[r2SCAN] amorphous In-Ga-Zn oxide (In:Ga:Zn = 2:1:3), Ga atom (bonded to 4 O; 3.95 Å from the defect) at an O vacancy (charge 0; the missing O was bonded to 1 In and 3 Zn; nearest metals In at 1.4 Å, Zn at 1.9 Å, Zn at 2.0 Å, Zn at 2.2 Å and Zn at 3.2 Å) (remark: not checked against measurements; a learned potential made the glass; with the core hole its sign may differ): initial-state Ga 1s binding energy relative to the average for gallium in the defect-free film = -0.01 eV, initial-state ΔBE(Ga 1s) vs. the same atom without the defect = -0.13 eV
[DD-r²SCAN] CaF₂ [No. 225], O(F)-V(F), most stable geometry for each charge state (remark: not checked against measurements): charge-state +1 relaxation volume, Fermi level pinned to the valence band edge = 3.2 Å³, relaxation volume at charge +1, Fermi level at the bottom of the conduction band = 14.6 Å³
[r²SCAN ΔSCF on HSE06+D3(BJ) geometries] amorphous HfO2 on monolayer WSe2, O atom (bonded to 4 Hf at 2.10 to 2.40 Å; 2.5 Å from the defect's centre; 3.1 Å into the amorphous HfO2 from the interface) at an O vacancy (charge 0; 4.2 Å into the amorphous HfO2 from the interface) in a stack (remark: atoms' shifts narrowly missed their lab check; one small model of the interface): O 1s core-level shift with respect to the mean binding energy in the interior of a-HfO₂ without the defect = -0.40 eV
[HSE06 on r²SCAN geometries] amorphous indium gallium zinc oxide with an atomic ratio of In:Ga:Zn = 1:1:2, Ga atom (with a share of the trapped electrons; neighbours O at 1.87, 1.90 and 1.90 Å; nearest metal Zn at 2.42 Å; 1.63 Å from the defect) at an O vacancy with one H 3.4 Å away (charge -1; as H on metal; the missing O was bonded to 1 Ga and 3 Zn; the metals nearest to the vacant site are Zn at 1.5 Å, Ga at 1.6 Å, Zn at 2.8 Å, Zn at 3.3 Å and Zn at 3.4 Å) (remark: such values missed their lab check; a learned potential made the glass; metals trap two of the electrons, and in HSE06 such forms are almost never as stable as charge +1): ⁷¹Ga quadrupole coupling constant (C_Q) = -20.8 MHz, asymmetry η_Q of the quadrupole coupling tensor = 0.64
[PBEsol ΔSCF on r²SCAN+rVV10 geometries] AlN(0001) with 75% F coverage relative to the top-layer Al sites, Cl atom (bonded to Al of the surface) of reacted SiMe3Cl (split into C3H9Si (on F) and Cl (on Al)), areal coverage of 1.00 per square nanometer (remark: not checked against measurements; the slab has an unscreened polarization field; other products may be lower): Cl 2p3/2 binding energy shift relative to Cl bonded to Si in gas-phase trimethylchlorosilane = -0.60 eV
[r2SCAN] amorphous In-Zn oxide (In:Zn = 1:5), O atom (bonded to 4 Zn; 3.49 Å from the defect) at interstitial H (charge +1; as a hydroxyl; nearest metals Zn at 2.4 Å, Zn at 2.5 Å, Zn at 2.5 Å, Zn at 2.6 Å and Zn at 2.6 Å) (remark: such values missed their lab check; a learned potential made the glass; includes a lasting rearrangement of the glass): ¹⁷O quadrupole coupling constant (C_Q) = -0.91 MHz, asymmetry η_Q of the quadrupole coupling tensor = 0.75
[r²SCAN+rVV10] clean TaC(100) surface with an adsorbed Sn_6 cluster, most stable isomer lying flat on the surface: smallest Sn-Sn separation within the cluster = 3.20 angstrom, shortest interatomic distance to C in the surface = 2.25 angstrom, q_B(cluster) = 0.96 e, net spin magnetization of the cluster by Hirshfeld partitioning = 0.0 μ_B, adhesion energy relative to the free cluster frozen in its supported geometry (positive = bound) = 12.49 eV
[r2SCAN] N_O in amorphous In-Ga-Zn-O (In:Ga:Zn = 1:2:1), at the oxygen site bound to gallium at 1.82 and 1.87 Å and to indium at 2.08 Å before defect formation (remark: a learned potential made the glass; not checked against measurements, and a related check on crystals missed; one site in one model; includes a lasting rearrangement of the glass): transition level ε(+/-) measured from the VBM = 0.82 eV
[r2SCAN] amorphous In-Ga-Zn oxide (In:Ga:Zn = 3:1:2), O atom (bonded to 1 In and 2 Ga; 3.63 Å from the defect) at two interstitial H from a split H2 (charge 0; as one H on metal and a hydroxyl; the metals nearest to either H are Zn at 1.6 Å, Zn at 1.9 Å, Ga at 2.3 Å, Zn at 2.5 Å and In at 2.7 Å) (remark: not checked against measurements; a learned potential made the glass; includes a lasting rearrangement of the glass; with the core hole its sign may differ): initial-state O 1s binding energy relative to the average for oxygen in the defect-free film = 0.23 eV, initial-state ΔBE(O 1s) vs. the same atom without the defect = 0.11 eV
[harmonic transition-state theory on rev-vdW-DF2] the reaction CHCHCH* → CHCHC* + H* on Al/Cu-terminated θ-CuAl2(101) (remark: this method missed its lab check on barriers; the surface itself rearranges): log10 k_f(200 °C) in s⁻¹ = 1.8, log10 k_f(300 °C) in s⁻¹ = 3.8, log10 k_f(400 °C) in s⁻¹ = 5.2, log₁₀(k_−1/s⁻¹), reverse step, per site with θ = 1 for each reacting adsorbate, T = 300 °C = 4.4
[HSE06] monoclinic HfO₂ [No. 14], F(O)-Sr(Hf), charge 0, spin 1/2, on the O site with 3 Hf at a mean 2.08 Å, about C1 symmetry, nucleus: Hf with 7 O at 2.04 to 2.23 Å, 3.08 Å from the atom with the most spin (remark: this charge is never the stable one; the isotropic part lacks core polarization): smallest-magnitude principal value of the ¹⁷⁷Hf hyperfine tensor = -6.48 MHz, ¹⁷⁷Hf HFC principal value A_ii (second largest in magnitude) = -6.59 MHz, ¹⁷⁷Hf principal hyperfine coupling constant (largest in magnitude) = -7.46 MHz
[HSE06 on r²SCAN geometries] amorphous In-Zn oxide (In:Zn = 1:3), In atom (bonded to 6 O; 3.98 Å from the defect) at an O vacancy (charge 0; the missing O was bonded to 2 In and 2 Zn; nearest metals In at 1.5 Å, In at 2.0 Å, Zn at 2.5 Å, Zn at 2.9 Å and Zn at 3.0 Å) (remark: such values missed their lab check, which had only other elements; a learned potential made the glass; includes a lasting rearrangement of the glass): ¹¹⁵In NMR quadrupolar coupling parameter C_Q = -71 MHz
[r²SCAN+rVV10] (101) surface of α-cristobalite SiO₂ with 4.9 Q³ silanols/nm², band of the antisymmetric C-H stretch of CH3 bonded to O (4 modes per cell) at the reacting site after the step O-Hf(OMe)3* + H2S → O-Hf(OMe)2(SH)* + MeOH (earlier: Hf(OMe)4 monomer binds at O-H and loses OMe as MeOH), cell area 1.6 nm² (remark: such values missed their lab check in r2SCAN+rVV10; the product may have lower forms): intensity-weighted band center in the harmonic approximation = 3066 cm⁻¹, fundamental frequency in the Morse oscillator model = 2933 cm⁻¹, harmonic frequency of the deuterated isotopologue (D replacing H) = 2274 cm⁻¹
[ωB97M-V/SMD//B3LYP-D4] oxidation of the Si-Si linkage in Si(OH)₃-Si(SiH₃)₃ (a molecular model of silicon) in aqueous media with H₂O₂ as the oxidant, microsolvated by 3 additional H2O, c(etchant) = 1 mol/L, oxidation in multiple steps (remark: this method missed its lab check): gas-phase electronic energy component of the Gibbs free energy of activation at 25 °C = -16.3 kJ/mol, solvation contribution to the Gibbs free energy of activation (implicit solvent, 25 °C) = 44.7 kJ/mol, ΔZPE term of the free-energy barrier ΔG‡ at 25 °C = 4.4 kJ/mol, ΔH_therm contribution to ΔG‡(25 °C) = -4.5 kJ/mol, entropy term (-TΔS) of the free energy barrier at 25 °C = 64.9 kJ/mol
[r²SCAN+rVV10] free-standing β-Ga₂O₃ (100) slab (C2/m phase) with 6 cation layers, indexed on a 12.2 × 3.0 × 5.8 Å cell, 2×1 cell, bare, doped with 1 Sn for Ga and 1 N for O per 35 Å² cell, dopants in the middle layers (remark: not checked against measurements): min. Sn–N dist. = 2.05 angstrom, average change in the vectors between bonded atoms far from any dopant = 0.01 angstrom
[HSE06 (relaxed in HSE06)] interstitial O in a non-crystalline In-Ga-Zn mixed oxide (In:Ga:Zn = 1:3:6 by moles of metal) (remark: a learned potential made the glass; not checked against measurements; it may sooner change its charge at most sites; a lower hop is often missed): standard deviation over sites of the lowest single-hop barrier (charge 0, the O-O bond passes to another pair of O) = 0.32 eV
[DD-PBE0 on HSE06 geometries] BN [No. 216], Mg(B)-Si(B), charge +1, spin 1/2, about Cs symmetry, nucleus: Si with 4 N at 1.65 to 1.69 Å, part of the defect, 4.29 Å from the atom with the most spin (remark: the isotropic part lacks core polarization): isotropic ²⁹Si hyperfine parameter A_iso = 1.21 MHz, b(²⁹Si) (A∥ = a + 2b) = -0.43 MHz
[PBEsol on HSE06 geometries] rutile TiO₂, Ni(Ti) center, charge -2, spin 1, about D2h symmetry, nucleus: Ti with 6 O at 1.87 to 2.00 Å, 3.54 Å from the atom with the most spin, mean of 4 alike: Voronoi spin population of the atom = 0.017 electrons
[r²SCAN+rVV10] BSG dielectric containing four boron atoms per 15 silicon atoms (represented by Si₃₀B₈O₇₂), reaction B-O + HCl → B-Cl + H-O of one molecule with one B-O bond, in the product formed at one bond taken as typical, 1.36 Å long, attacked B 3-fold coordinated by O, leaving O attached to 1 B and 1 Si at 143° from the bond (remark: the glass is a bond-switching model): d(B–O) between the attacked and leaving atoms = 2.25 angstrom, distance of the molecule's chlorine atom from the attacked boron atom = 1.80 angstrom, interatomic distance between the reacting molecule's Cl and the migrating H = 2.48 angstrom, interatomic distance between the departing O and the migrating H = 0.97 angstrom
[rev-vdW-DF2] (001) face of silicon (2×1 structure, rest of the surface covered with H), band of the scissor of GeH2 bonded to Ge and Si (one mode per cell) at the reacting site after the step Ge2H6(g) → Ge2H5* + H* (at the two atoms of one dimer (bare Si and bare Si)), cell area 2.4 nm² (remark: the product may have lower forms): wave number (harmonic) = 826 cm⁻¹
[DD-PBE0 on HSE06 geometries] zircon (ZrSiO₄), P(Si)-Hᵢ, charge -1, spin 1/2, about C1 symmetry, nucleus: O with 1 P at 1.58 Å and 2 Zr at 2.25 to 2.36 Å, 2.36 Å from the atom with the most spin (remark: this charge is never the stable one): ¹⁷O isotropic hyperfine coupling constant = 4.24 MHz, ¹⁷O dipolar hyperfine coupling T (A∥ = a_iso + 2T) = -1.44 MHz, ¹⁷O NQCC = -6.08 MHz, Voronoi spin population of the atom = 0.037 electrons
[HISS] near-interface V_O–N complex for a-Al₂O₃ on ZnO(112̄0), at a depth of 0.5 Å in the ZnO from interface 1 (remark: one site in one model; a metastable level in HSE06; the defect moves or rebonds away from this site; includes a wider rearrangement of the stack; an unsure charge correction; its depth differs with its charge; the same calculation in HSE06 missed its lab check): Fermi level position above the ZnO VBM where the stable charge state changes between +4 and +3 = 0.61 eV
[RPBE//r²SCAN+rVV10] β-phase ZrF₄(100), reaction Zr* + F* + H2O(g) → Zr(OH)* + HF(g) at a top Zr atom (originally bonded to 6 F), 1.54 nm² surface cell (remark: not checked against measurements): reaction energy ΔE for taking up the ligand = 0.34 eV
[DD-PBE0 on HSE06 geometries] beta-Ga2O3 [C2/m], Li on Ga's site, charge -1, spin 1/2, on the Ga site with 4 O at a mean 1.84 Å, about Cs symmetry, nucleus: Ga with 4 O at 1.78 to 1.88 Å, 3.48 Å from the atom with the most spin, mean of 2 alike (remark: the sign means little, as η is near 1): ⁶⁹Ga quadrupolar coupling constant C_Q = 23.4 MHz